Calculated properties

LAK with a full core hole on r²SCAN geometries predicts that an O atom (neighbours Ga at 1.90 Å (which has 4 O), Zn at 2.00 Å (4 O), Zn at 2.08 Å (4 O), In at 2.45 Å (6 O), Zn at 2.50 Å (5 O)) in amorphous indium gallium zinc oxide with an atomic ratio of In:Ga:Zn = 2:1:3 (defect-free, melt-quenched sample 4, broadened by 1 eV, energy scale aligned to the experimental peak of ZnO) (remark: such values missed their lab check; a learned potential made the glass) has an O K-edge absorption onset at a cross section of 0.25 Mb of 532.37 eV, a normalized first moment of the O K-edge XAS spectrum over 528–548 eV of 538.08 eV, an O K-edge XANES peak energy (peak 1 of 2) of 534.7 eV and a position of the 2nd of 2 oxygen K-edge absorption peaks of 537.2 eV.
r2SCAN gives an O atom (neighbours Zn at 1.93 Å (which has 3 O), Zn at 1.97 Å (4 O), Zn at 2.01 Å (4 O), Zn at 2.02 Å (4 O); 2.79 Å from the defect) at an O vacancy (charge 0; the missing O was bonded to 5 Zn; nearest metals Zn at 1.9 Å, Zn at 2.0 Å, Zn at 2.1 Å, Zn at 2.4 Å and Zn at 2.6 Å) in Ga-Zn-O in the amorphous phase (Ga:Zn at. ratio 1:5) (remark: such values missed their lab check; a learned potential made the glass) a C_Q(¹⁷O) of -3.35 MHz and an asymmetry ηQ of the quadrupole coupling tensor of 0.74.
BEEF-vdW on rev-vdW-DF2 geometries predicts that an ordered monolayer of the phosphonic acid C6H7O3P (R-PO(OH)2 → RPO3H* + ½ H2, R = phenyl) on bare NiAl(110) (3.46 molecules per nm², 2 per cell) (remark: not checked against measurements) has a grafting energy per molecule from the vapour onto the ungrafted surface (favourable when negative) of -2.26 eV and a work function of the bare surface of 4.91 eV.
r²SCAN+rVV10//rev-vdW-DF2 gives SiH3Cl adsorbed on Si-terminated C54-TiSi2(111) precovered with 10.3 CH3 per nm² (1.36 nm² cell) (remark: the same calculation in rev-vdW-DF2 missed its lab check on clean surfaces; the surface itself rearranges; the layer rearranges into a lower form than its reference; a pose with a barely broken bond is lower; an adsorbed state may be short-lived; the layer has a lower arrangement that the search missed; may include a further rebuilding of the surface) a weakening of adsorption relative to the clean surface (positive if weaker) of -0.02 eV.
PBEsol predicts that Rh randomly substituted for Cu in cubic copper (Cu) in No. 225 (c = 2.9/100 per lattice site) has a closest Rh···Rh contact of 2.58 angstrom, a minimum interatomic distance r_min for Rh-Cu pairs of 2.53 angstrom and a closest Cu···Cu contact of 2.48 angstrom.
optB88-vdW//rev-vdW-DF2 gives the decomposition of adsorbed MoCl5 to adsorbed MoCl4 and adsorbed Cl on silicon-terminated Mo3Si(110) with 8.9 preadsorbed silicon atoms per square nanometer (A = 1.35 nm²) (remark: the same calculation in rev-vdW-DF2 missed its lab check on clean surfaces' barriers; it may split as it lands; further bonds break past the saddle) an activation barrier relative to the adsorbed reactant of 0.37 eV.
PBEsol predicts that hexagonal titanium diboride (TiB2) in No. 191 (AlB2 prototype, fully relaxed shear in the (0001)[2-1-10] slip system) (remark: the same calculation in r2SCAN missed its lab check) has a theoretical shear strength at the first true-stress peak of 48.5 GPa.
r²SCAN ΔSCF on r²SCAN+rVV10 geometries predicts that a Zn atom (bonded to 2 C, and to O and Al of the surface) of intact adsorbed ZnEt2 on clean amorphous Al2O3 (coverage = 0.90/nm2) (remark: its lab check passed, but had no case like this; one small patch, and a learned potential made the glass; its calibration, in a metal, may not carry over; at best metastable, as a reacted form is lower; a bond of the surface opens) has a Zn 2p3/2 binding energy (referenced to the vacuum level of the adsorbate-free surface, calibrated to one measured line) of 1027.50 eV.